Computed values

Ca-doped Al15Ga21N36; HSE06 level and multiphonon plus radiative capture, with detailed balance; temperature of the DLTS peak: 444 K
Zn-doped Al24Ga12N36; HSE06 level and multiphonon plus radiative capture, with detailed balance; temperature of the DLTS peak: 330 K
Hg-doped Al17Ga13In6N36; VASP (HSE06 on PBE+U geometries); temperature of the DLTS peak: 545 K; emission energy: 2.08 eV; coefficient of radiative electron capture: 0.225 10⁻¹³ cm³/s
C-doped Al6Ga30N36; HSE06 level and multiphonon plus radiative capture, with detailed balance; temperature of the DLTS peak: 475 K
Hg paired with P in GaN; VASP (PBE+U); temperature of the DLTS peak: 796 K; emission energy: 1.90 eV; coefficient of radiative electron capture: 0.363 10⁻¹³ cm³/s
Li paired with O in Al3Ga33N36; HSE06 level and multiphonon plus radiative capture, with detailed balance; temperature of the DLTS peak: 432 K
Hg-doped Al13Ga19In4N36; HSE06 level and multiphonon plus radiative capture, with detailed balance; temperature of the DLTS peak: 538 K
Ca-doped GaN; HSE06 level and multiphonon plus radiative capture, with detailed balance; temperature of the DLTS peak: 321 K
Hg-doped Al2Ga34N36; HSE06 level and multiphonon plus radiative capture, with detailed balance; temperature of the DLTS peak: 605 K
P-doped AlN; HSE06 level and multiphonon plus radiative capture, with detailed balance; temperature of the DLTS peak: 489 K